Crystal	Symmetry	Case	Method	Remark	Energy relative to the P213 phase [meV per atom]
B2 CoAl	Pm-3m	-	MS2	doubtful: it includes the strain energy of another functional's geometry	-203.6
PtTi	P4/mmm	-	LDA (VWN)	doubtful: it includes the strain energy of another functional's geometry	-153.5
RuGe	P63/mmc	started as NiAs type	RPA@r2SCAN	-	180.7
TaGe	Immm	-	revTPSS	doubtful: it includes the strain energy of another functional's geometry	111.4
C1 O1	F-43m, cubic	-	RPA@r2SCAN	doubtful: it includes the strain energy of another functional's geometry	2961